Calculated properties

| crystal | space group | functional | relative energy of the α-NaFeO2-type form [meV per atom] |
|---|---|---|---|
| Al2SiTe | I-42d, No. 122 | r2SCAN+rVV10 | 219 |
| chalcopyrite CuInSe2 | I-42d, No. 122 | r²SCAN | 176 |
| chalcopyrite CdGeAs2 | - | r2SCAN+rVV10 | 206 |